Calculated properties

alpha-Al2O3 (R-3c), Si migration by the interstitial mechanism, path: the lowest for long-range travel, charge +4 / r²SCAN (remark: depends on the cell's size; a rival form or path lies close; it may have changed its form; not checked against measurements) / Em at -2% biaxial (001) in-plane strain 2.805 eV
monoclinic zirconia (P21/c, No. 14), As interstitial migration, path: the lowest for long-range travel within one plane, charge -1 / r²SCAN (remark: a rival form or path lies close; it may have changed its form; not checked against measurements) / Em at -2% biaxial (001) in-plane strain 1.802 eV
ferroelectric orthorhombic hafnium oxide, Ar interstitial migration, path: the lowest for long-range travel along one line, charge 0 / r²SCAN (remark: it may have changed its form; not checked against measurements) / Em at -2% biaxial (001) in-plane strain 1.265 eV
rutile germanium dioxide, F interstitial migration, path: the lowest for long-range travel along one line, charge +1 / r²SCAN (remark: a rival form or path lies close; it may have changed its form; not checked against measurements) / Em at -2% biaxial (001) in-plane strain 1.504 eV